Simulation summary

formula  system  theory  remark  change in the top electron barrier on going from the stoichiometric to the off-stoichiometric interface [eV]
short-circuited W(110)/Hf0.5Zr0.5O2(001)/W(110) capacitor with a polar Pca2_1 film  8 cation planes thick, ordered alloy, bcc W strained to fit the film, abrupt single-domain model, polarization counted from cubic fluorite, with Ti in place of all the outermost cations at its top interface, polarized toward the top interface  RPBE on r2SCAN+rVV10 geometries  not checked against measurements  0.07